Calculations on Ni2HfTiO6 (space group R3) with LDA+U yield a largest on-site spin moment of 1.697 Bohr magnetons.